First-principles data

DFT-PBEsol predicts that Al on the Zn site (site 4 of 5) in CdZn<sub>5</sub>S<sub>6</sub> (R3m) (20% Al-doped) has a lattice constant a of 3.884 Å, a lattice constant c of 56.52 Å, a mean distance from the doped site to its 4 nearest neighbours of 2.319 Å and a change in volume per atom of 2.049 %.